{"formula": "ferroelectric sodium nitrite", "xc": "DFT (r2SCAN)", "magnitude of CQ(N) [MHz]": 6.02, "maximum nitrogen nuclear quadrupole resonance (NQR) frequency [MHz]": 5.06, "oxygen electric field gradient (Vzz) [×10²¹ V/m²]": -19.7, "ηQ(O)": 0.55, "magnitude of CQ(O) [MHz]": 12.2, "maximum oxygen nuclear quadrupole resonance (NQR) frequency [MHz]": 3.48}
{"formula": "rhombohedral Sn4PdCo", "sg": "R-3m", "xc": "DFT (r2SCAN)", "intraband plasma frequency [eV]": 4.80, "vF,rms [×10⁵ m/s]": 7.31, "ρλ [×10⁻¹⁶ Ω m²]": 17.2, "smallest intraband plasma frequency [eV]": 4.59, "largest principal plasma frequency [eV]": 4.90, "ρ0λ along the best axis [×10⁻¹⁶ Ω m²]": 16.6}
{"formula": "orthorhombic Mn2Ba4O7", "sg": "Cmce", "xc": "r2SCAN+U", "electron effective mass [m_e]": 3.60}
{"formula": "Sc2RhIr", "sg": "Fm-3m", "xc": "DFT (r2SCAN)", "atomic volume [Å³ per atom]": 16.6}